According to G0W0@ωB97X-D3(BJ)//ωB97X-D3(BJ), gaseous Al(NMe2)3 (name: tris(dimethylamido)aluminium) has a binding energy of occupied level 1 (counted from the highest, with levels of like energy grouped) of 8.2 eV.
According to G0W0@ωB97X-D3(BJ)//ωB97X-D3(BJ), gaseous AlCl3(NCMe) (name: (acetonitrile)trichloroaluminium) has a binding energy of occupied level 1 (counted from the highest, with levels of like energy grouped) of 10.8 eV.
According to G0W0@ωB97X-D3(BJ)//ωB97X-D3(BJ), gaseous SiMe3(hfac) (name: (hexafluoroacetylacetonato)trimethylsilane) has a binding energy of occupied level 1 (counted from the highest, with levels of like energy grouped) of 10.4 eV, a binding energy of occupied level 2 (counted from the highest, with levels of like energy grouped) of 10.8 eV, a binding energy of occupied level 3 (counted from the highest, with levels of like energy grouped) of 11.1 eV, a binding energy of occupied level 4 (counted from the highest, with levels of like energy grouped) of 11.5 eV, a binding energy of occupied level 5 (counted from the highest, with levels of like energy grouped) of 12.7 eV and a binding energy of occupied level 6 (counted from the highest, with levels of like energy grouped) of 14.0 eV.
According to G0W0@ωB97X-D3(BJ)//ωB97X-D3(BJ), gaseous AlHI2 (name: hydridodiiodoaluminium) has a binding energy of occupied level 1 (counted from the highest, with levels of like energy grouped) of 10.0 eV.
According to G0W0@ωB97X-D3(BJ)//ωB97X-D3(BJ), gaseous MoH2Cl3 (name: trichlorodihydridomolybdenum) (remark: not checked against measurements) has a binding energy of occupied level 1 (counted from the highest, with levels of like energy grouped) of 9.2 eV, a binding energy of occupied level 2 (counted from the highest, with levels of like energy grouped) of 9.9 eV, a binding energy of occupied level 3 (counted from the highest, with levels of like energy grouped) of 10.2 eV, a binding energy of occupied level 4 (counted from the highest, with levels of like energy grouped) of 11.9 eV, a binding energy of occupied level 5 (counted from the highest, with levels of like energy grouped) of 12.5 eV and a binding energy of occupied level 6 (counted from the highest, with levels of like energy grouped) of 12.8 eV.
At the G0W0@ωB97X-D3(BJ)//ωB97X-D3(BJ) level, gaseous InEt2(hmds) (name: (bis(trimethylsilyl)amido)diethylindium (INCA-1)) shows a binding energy of occupied level 1 (counted from the highest, with levels of like energy grouped) of 8.2 eV.
According to G0W0@ωB97X-D3(BJ)//ωB97X-D3(BJ), gaseous SiMe2(iPr) (name: isopropyldimethylsilicon) (remark: not checked against measurements) has a binding energy of occupied level 1 (counted from the highest, with levels of like energy grouped) of 7.5 eV, a binding energy of occupied level 2 (counted from the highest, with levels of like energy grouped) of 10.0 eV, a binding energy of occupied level 3 (counted from the highest, with levels of like energy grouped) of 10.2 eV, a binding energy of occupied level 4 (counted from the highest, with levels of like energy grouped) of 11.0 eV, a binding energy of occupied level 5 (counted from the highest, with levels of like energy grouped) of 12.2 eV and a binding energy of occupied level 6 (counted from the highest, with levels of like energy grouped) of 13.7 eV.
According to G0W0@ωB97X-D3(BJ)//ωB97X-D3(BJ), gaseous Ge(SH)4 (name: tetrakis(sulfanyl)germane) has a binding energy of occupied level 1 (counted from the highest, with levels of like energy grouped) of 9.7 eV, a binding energy of occupied level 2 (counted from the highest, with levels of like energy grouped) of 10.1 eV, a binding energy of occupied level 3 (counted from the highest, with levels of like energy grouped) of 10.5 eV, a binding energy of occupied level 4 (counted from the highest, with levels of like energy grouped) of 11.4 eV, a binding energy of occupied level 5 (counted from the highest, with levels of like energy grouped) of 12.4 eV and a binding energy of occupied level 6 (counted from the highest, with levels of like energy grouped) of 13.9 eV.
According to G0W0@ωB97X-D3(BJ)//ωB97X-D3(BJ), gaseous C2H4 (name: ethylene) has a binding energy of occupied level 1 (counted from the highest, with levels of like energy grouped) of 10.6 eV, a binding energy of occupied level 2 (counted from the highest, with levels of like energy grouped) of 13.2 eV, a binding energy of occupied level 3 (counted from the highest, with levels of like energy grouped) of 15.0 eV, a binding energy of occupied level 4 (counted from the highest, with levels of like energy grouped) of 16.5 eV and a binding energy of occupied level 5 (counted from the highest, with levels of like energy grouped) of 19.7 eV.
At the G0W0@ωB97X-D3(BJ)//ωB97X-D3(BJ) level, gaseous IrCp(PF3) (name: (cyclopentadienyl)(trifluorophosphine)iridium) (remark: not checked against measurements; a ground state's spin is unsure) shows a binding energy of occupied level 1 (counted from the highest, with levels of like energy grouped) of 7.3 eV, a binding energy of occupied level 2 (counted from the highest, with levels of like energy grouped) of 7.5 eV, a binding energy of occupied level 3 (counted from the highest, with levels of like energy grouped) of 8.1 eV, a binding energy of occupied level 4 (counted from the highest, with levels of like energy grouped) of 8.6 eV, a binding energy of occupied level 5 (counted from the highest, with levels of like energy grouped) of 8.8 eV and a binding energy of occupied level 6 (counted from the highest, with levels of like energy grouped) of 9.2 eV.
According to G0W0@ωB97X-D3(BJ)//ωB97X-D3(BJ), gaseous RuF5 (name: ruthenium pentafluoride) (remark: not checked against measurements) has a binding energy of occupied level 1 (counted from the highest, with levels of like energy grouped) of 13.4 eV, a binding energy of occupied level 2 (counted from the highest, with levels of like energy grouped) of 14.5 eV, a binding energy of occupied level 3 (counted from the highest, with levels of like energy grouped) of 15.0 eV, a binding energy of occupied level 4 (counted from the highest, with levels of like energy grouped) of 15.3 eV, a binding energy of occupied level 5 (counted from the highest, with levels of like energy grouped) of 15.7 eV and a binding energy of occupied level 6 (counted from the highest, with levels of like energy grouped) of 15.7 eV.
According to G0W0@ωB97X-D3(BJ)//ωB97X-D3(BJ), gaseous HiPr-amd (name: N,N'-diisopropylacetamidine) has a binding energy of occupied level 1 (counted from the highest, with levels of like energy grouped) of 8.2 eV, a binding energy of occupied level 2 (counted from the highest, with levels of like energy grouped) of 8.9 eV, a binding energy of occupied level 3 (counted from the highest, with levels of like energy grouped) of 11.0 eV, a binding energy of occupied level 4 (counted from the highest, with levels of like energy grouped) of 11.8 eV, a binding energy of occupied level 5 (counted from the highest, with levels of like energy grouped) of 12.2 eV and a binding energy of occupied level 6 (counted from the highest, with levels of like energy grouped) of 12.6 eV.
At the G0W0@ωB97X-D3(BJ)//ωB97X-D3(BJ) level, gaseous Ga(OH) (name: hydroxogallium) shows a binding energy of occupied level 1 (counted from the highest, with levels of like energy grouped) of 9.5 eV.
According to G0W0@ωB97X-D3(BJ)//ωB97X-D3(BJ), gaseous MgF(NH2) (name: amidofluoromagnesium) has a binding energy of occupied level 1 (counted from the highest, with levels of like energy grouped) of 9.3 eV.
According to G0W0@ωB97X-D3(BJ)//ωB97X-D3(BJ), gaseous IrCp(C2H4) (name: (cyclopentadienyl)(ethylene)iridium) (remark: not checked against measurements) has a binding energy of occupied level 1 (counted from the highest, with levels of like energy grouped) of 7.0 eV, a binding energy of occupied level 2 (counted from the highest, with levels of like energy grouped) of 7.7 eV, a binding energy of occupied level 3 (counted from the highest, with levels of like energy grouped) of 8.4 eV, a binding energy of occupied level 4 (counted from the highest, with levels of like energy grouped) of 8.6 eV, a binding energy of occupied level 5 (counted from the highest, with levels of like energy grouped) of 9.8 eV and a binding energy of occupied level 6 (counted from the highest, with levels of like energy grouped) of 10.6 eV.
According to G0W0@ωB97X-D3(BJ)//ωB97X-D3(BJ), gaseous Mo(C6H6)(CO)2 (name: (benzene)dicarbonylmolybdenum) (remark: not checked against measurements) has a binding energy of occupied level 1 (counted from the highest, with levels of like energy grouped) of 6.9 eV, a binding energy of occupied level 2 (counted from the highest, with levels of like energy grouped) of 7.0 eV, a binding energy of occupied level 3 (counted from the highest, with levels of like energy grouped) of 7.3 eV, a binding energy of occupied level 4 (counted from the highest, with levels of like energy grouped) of 10.8 eV, a binding energy of occupied level 5 (counted from the highest, with levels of like energy grouped) of 12.8 eV and a binding energy of occupied level 6 (counted from the highest, with levels of like energy grouped) of 13.5 eV.